Relaxed structures from a DFT study of an As vacancy near the interface of pseudomorphic In0.5Al0.5As on In0.5Ga0.5As(001)

They can include metastable forms and reference structures, such as a clean host or a free molecule. Learned potentials proposed many of the starting structures, and made any amorphous part.

A periodic cell (Al48As191Ga48In96, charge -3), relaxed in HSE06:
383
Lattice="11.8138 11.8138 0 -11.8138 11.8138 0 0 0 35.1779" pbc="T T T"
As -4.313 4.431 0.688
As 1.593 4.431 0.682
As -1.596 7.383 0.689
As 4.311 7.383 0.686
As -10.22 10.338 0.689
As -4.312 10.337 0.692
As 1.593 10.338 0.689
As 7.499 10.338 0.685
As -7.502 13.29 0.688
As -1.595 13.289 0.693
As 4.31 13.289 0.691
As 10.218 13.29 0.685
As -4.313 16.244 0.69
As 1.593 16.243 0.694
As -1.596 19.196 0.69
As 4.311 19.196 0.694
In -0.002 0.002 2.156
Ga -2.954 2.955 2.162
Ga 2.951 2.958 2.159
In -5.907 5.907 2.161
In 0 5.907 2.156
In 5.905 5.909 2.156
Ga -8.863 8.864 2.166
Ga -2.953 8.862 2.166
Ga 2.952 8.863 2.163
Ga 8.856 8.864 2.161
In -5.908 11.816 2.16
In 0 11.814 2.161
In 5.906 11.814 2.158
Ga -2.955 14.77 2.166
Ga 2.952 14.769 2.168
In -0.002 17.723 2.162
As -1.594 4.437 3.628
As 4.31 4.439 3.626
As -4.322 7.389 3.631
As 1.584 7.389 3.627
As -7.503 10.346 3.631
As -1.594 10.344 3.632
As 4.312 10.344 3.629
As 10.216 10.345 3.625
As -10.231 13.301 3.623
As -4.324 13.297 3.631
As 1.584 13.296 3.632
As 7.491 13.296 3.627
As -1.596 16.252 3.632
As 4.313 16.251 3.633
As -4.326 19.205 3.626
As 1.582 19.205 3.632
In -0.004 2.963 5.104
Ga -2.956 5.916 5.103
Ga 2.947 5.917 5.101
In -5.912 8.869 5.104
In -0.004 8.868 5.105
In 5.9 8.868 5.104
Ga -8.869 11.831 5.099
Ga -2.959 11.824 5.104
Ga 2.948 11.822 5.105
Ga 8.853 11.822 5.101
In -5.915 14.779 5.102
In -0.006 14.775 5.106
In 5.902 14.773 5.106
Ga -2.964 17.733 5.101
Ga 2.948 17.731 5.105
In -0.012 20.686 5.103
As -4.323 4.443 6.567
As 1.579 4.448 6.567
As -1.598 7.396 6.569
As 4.305 7.397 6.569
As -10.243 10.364 6.56
As -4.327 10.352 6.569
As 1.58 10.352 6.57
As 7.485 10.352 6.567
As -7.51 13.309 6.567
As -1.601 13.304 6.57
As 4.308 13.301 6.57
As 10.215 13.301 6.566
As -4.334 16.265 6.566
As 1.58 16.258 6.569
As -1.605 19.212 6.567
As 4.308 19.211 6.569
Ga -2.959 2.967 8.043
Ga 2.943 2.976 8.047
In -5.912 5.921 8.045
Ga -8.879 8.889 8.028
Ga -2.96 8.878 8.047
Ga 2.942 8.876 8.049
Ga 8.843 8.876 8.046
In -5.918 11.834 8.042
In -0.01 11.829 8.05
Ga -2.969 14.79 8.04
Ga 2.943 14.781 8.047
In -0.015 17.736 8.043
In -0.013 0.021 8.056
In -0.006 5.927 8.05
In 5.891 5.925 8.053
In 5.894 11.825 8.051
As -1.599 4.447 9.505
As 4.294 4.458 9.518
As -4.326 7.402 9.507
As 1.573 7.412 9.515
As -7.522 10.363 9.493
As -1.604 10.357 9.511
As 4.3 10.354 9.514
As 10.206 10.351 9.511
As -10.241 13.325 9.515
As -4.337 13.32 9.501
As 1.576 13.311 9.51
As 7.486 13.309 9.505
As -1.61 16.265 9.504
As 4.309 16.26 9.504
As -4.343 19.227 9.515
As 1.571 19.233 9.489
In -0.003 2.999 11.004
Ga -2.955 5.929 10.988
Ga 2.935 5.943 11.006
In -5.93 8.888 10.964
In -0.011 8.893 11.005
In 5.878 8.882 11.01
Ga -8.875 11.842 10.984
Ga -2.971 11.847 10.981
Ga 2.933 11.831 10.998
Ga 8.839 11.829 10.989
In -5.926 14.792 10.988
In -0.024 14.786 10.986
In 5.896 14.779 10.989
Ga -2.976 17.745 10.982
Ga 2.936 17.757 10.957
In -0.02 20.688 10.991
As -4.323 4.449 12.44
As -10.233 10.353 12.441
As -4.354 10.37 12.415
As -1.611 13.313 12.447
As 4.302 13.312 12.446
As 10.223 13.304 12.434
As -4.344 16.279 12.445
As 1.57 16.298 12.406
As 4.309 19.214 12.428
As 1.556 4.498 12.483
As -1.604 7.408 12.452
As 4.272 7.429 12.482
As 1.569 10.372 12.468
As 7.462 10.373 12.464
As -7.522 13.322 12.452
As -1.613 19.213 12.454
In -0.007 0.016 13.92
Ga -2.947 2.97 13.91
Ga 2.933 3.004 13.927
In -5.913 5.931 13.918
In 5.877 5.941 13.927
Ga -8.866 8.869 13.914
Ga -2.98 8.907 13.901
Ga 8.825 8.879 13.923
In -5.917 11.846 13.921
Ga -2.981 14.796 13.921
Ga 2.916 14.817 13.884
In -0.024 17.722 13.93
In 0.007 6.018 14.003
Ga 2.911 8.908 13.998
In -0.024 11.847 13.963
In 5.843 11.818 13.97
As 1.566 13.394 15.341
As -1.594 4.454 15.373
As 4.27 4.492 15.402
As -4.317 7.401 15.367
As -7.498 10.341 15.373
As 10.22 10.342 15.375
As -1.66 10.366 15.358
As -10.233 13.313 15.379
As -4.342 13.327 15.379
As 7.502 13.305 15.36
As -1.606 16.247 15.393
As 4.319 16.252 15.358
As -4.364 19.241 15.4
As 1.59 19.196 15.373
As 1.488 7.557 15.523
As 4.212 10.426 15.466
Ga -8.859 11.825 16.837
Ga 8.851 11.822 16.842
In -5.93 14.81 16.836
In 5.949 14.81 16.84
Ga -2.987 17.728 16.83
In -0.005 20.667 16.844
In -0.005 2.986 16.855
Ga -2.946 5.931 16.861
Ga 2.904 6.008 16.867
In -5.893 8.875 16.859
In 5.826 8.907 16.867
Ga -2.907 11.908 16.881
In -0.102 14.688 16.918
Ga 2.941 17.692 16.85
Ga 2.774 11.94 16.984
In -0.074 9.175 17.105
As -4.289 4.446 18.313
As 1.589 4.456 18.32
As -1.627 7.4 18.302
As -10.216 10.333 18.301
As -4.285 10.335 18.294
As 7.503 10.335 18.307
As -7.499 13.295 18.305
As 10.22 13.299 18.307
As 4.389 13.357 18.28
As -4.313 16.241 18.313
As 1.601 16.187 18.293
As -1.589 19.18 18.304
As 4.312 19.19 18.296
As 4.244 7.46 18.382
As -1.424 13.065 18.46
In 1.324 10.801 18.898
Al -2.878 14.664 19.646
In 5.885 5.926 19.747
In -5.878 11.801 19.748
In 0.013 17.666 19.747
Al -2.949 2.959 19.78
Al 2.955 2.962 19.759
In -5.904 5.903 19.773
In -0.007 5.962 19.767
Al -2.899 8.902 19.823
In -11.811 11.814 19.763
In 5.895 11.82 19.761
Al 2.968 14.694 19.784
Al -2.948 20.661 19.755
Al 2.959 20.66 19.762
Al 2.893 8.915 19.966
As 1.584 12.993 20.933
As -1.404 10.472 20.98
As -1.589 4.439 21.233
As 4.325 4.412 21.235
As -4.303 7.379 21.229
As -7.498 10.329 21.22
As 10.223 10.326 21.227
As -10.207 13.287 21.229
As -4.261 13.262 21.199
As 7.521 13.279 21.235
As -1.575 16.157 21.185
As 4.307 16.229 21.223
As -4.266 19.154 21.224
As 1.603 19.171 21.216
As 1.597 7.314 21.34
As 4.434 10.303 21.321
In 0.075 14.54 22.467
In -0.076 8.924 22.587
Al -2.849 11.701 22.553
Al 2.965 11.816 22.613
In -5.865 14.723 22.645
In 0.006 2.957 22.684
Al 2.965 5.849 22.731
Al -2.954 5.909 22.695
In -5.903 8.839 22.683
In 6.006 8.822 22.735
Al -8.848 11.8 22.682
Al 8.877 11.807 22.694
In 5.908 14.758 22.681
Al -2.904 17.65 22.65
Al 2.952 17.681 22.682
In 0.011 20.648 22.674
As 1.579 16.123 24.05
As -1.586 7.39 24.139
As -10.205 10.317 24.148
As -4.269 10.317 24.11
As 1.619 10.307 24.099
As -1.575 13.236 24.077
As -7.484 13.274 24.145
As 4.312 13.27 24.138
As -4.282 16.207 24.136
As -1.582 19.156 24.139
As 4.299 19.176 24.149
As -4.3 4.413 24.157
As 1.613 4.38 24.197
As 4.341 7.356 24.16
As 7.574 10.321 24.198
As 10.231 13.285 24.161
In 0.024 11.782 25.549
In 0.029 17.633 25.539
In 0.005 5.91 25.59
Al -2.949 8.841 25.595
Al 2.959 8.851 25.578
In -5.869 11.779 25.572
In 5.913 11.798 25.591
Al -8.838 14.725 25.63
Al -2.908 14.715 25.557
Al 2.956 14.743 25.581
Al 8.868 14.757 25.617
In -5.877 17.685 25.599
In 5.909 17.706 25.603
Al -2.905 20.639 25.628
Al 2.96 20.65 25.61
In 0.014 23.609 25.607
As 1.599 19.143 27.046
As -1.588 4.427 27.078
As 4.33 4.407 27.083
As -4.303 7.367 27.078
As 1.617 7.37 27.069
As -7.49 10.324 27.066
As -1.584 10.326 27.058
As 4.316 10.319 27.068
As 10.245 10.316 27.097
As -10.201 13.258 27.096
As -4.28 13.264 27.054
As 1.607 13.261 27.058
As 7.515 13.269 27.078
As -1.585 16.209 27.054
As 4.304 16.225 27.067
As -4.285 19.168 27.08
In 0.009 2.943 28.529
Al -2.948 5.895 28.538
Al 2.967 5.893 28.529
In -5.9 8.845 28.531
In 0.009 8.849 28.515
In 5.919 8.843 28.519
Al -8.841 11.785 28.543
Al -2.935 11.793 28.523
Al 2.961 11.799 28.524
Al 8.872 11.796 28.539
In -5.878 14.737 28.521
In 0.015 14.74 28.516
In 5.91 14.752 28.523
Al -2.93 17.688 28.527
Al 2.959 17.699 28.531
In 0.027 20.632 28.527
As -4.305 4.415 30.004
As 1.611 4.418 30.003
As -1.591 7.378 30.002
As 4.318 7.374 30.002
As -10.2 10.306 30.007
As -4.298 10.323 30.001
As 1.607 10.322 29.999
As 7.514 10.319 30.004
As -7.49 13.277 30.004
As -1.591 13.278 30.002
As 4.311 13.279 30.002
As 10.223 13.281 30.006
As -4.292 16.222 30.003
As 1.604 16.223 30.002
As -1.588 19.176 30.004
As 4.309 19.184 30.004
In 0.007 5.898 31.458
Al -2.946 8.851 31.466
Al 2.961 8.851 31.462
In -5.894 11.799 31.465
In 0.008 11.801 31.459
In 5.913 11.802 31.459
Al -8.848 14.755 31.463
Al -2.941 14.751 31.469
Al 2.959 14.755 31.467
Al 8.865 14.757 31.467
In -5.895 17.706 31.455
In 0.01 17.702 31.465
In 5.911 17.709 31.462
Al -2.944 20.658 31.464
Al 2.964 20.657 31.476
In 0.01 23.61 31.456
As -1.596 4.427 32.933
As 4.314 4.425 32.933
As -4.305 7.375 32.935
As 1.603 7.376 32.933
As -7.5 10.33 32.94
As -1.596 10.333 32.937
As 4.31 10.333 32.934
As 10.219 10.33 32.933
As -10.208 13.278 32.93
As -4.301 13.28 32.939
As 1.602 13.281 32.937
As 7.508 13.281 32.934
As -1.595 16.236 32.94
As 4.309 16.238 32.938
As -4.303 19.185 32.934
As 1.603 19.184 32.942
In 0.004 2.946 34.391
Al -2.951 5.903 34.401
Al 2.958 5.903 34.397
In -5.902 8.853 34.402
In 0.004 8.855 34.397
In 5.91 8.854 34.393
Al -8.856 11.809 34.402
Al -2.948 11.808 34.405
Al 2.956 11.809 34.402
Al 8.864 11.808 34.398
In -5.902 14.762 34.397
In 0.005 14.76 34.402
In 5.909 14.761 34.398
Al -2.95 17.715 34.403
Al 2.957 17.714 34.408
In 0.003 20.668 34.399
